Calculations on X2-Lu2O5Si (C2/c, No. 15) with r2SCAN yield an elastic constant (C46) of 13.6 GPa.
Calculations on BaEuI2F2 (P4mm) with r²SCAN+rVV10 yield a mean Bader basin volume (Ba) of 24.4 Å³, a mean Bader basin volume (Eu) of 20.3 Å³, a mean Bader basin volume (I) of 44.2 Å³ and a mean Bader basin volume (F) of 14.0 Å³.